DFT results

When NiZrF6 in Fm-3m is calculated with PBE+U, the volume is 17 Å³ per atom.
When trigonal MgCdTe2 in P3m1, no. 156 is calculated with GW (G0W0@PBE), the calculated band gap is 2.2 eV.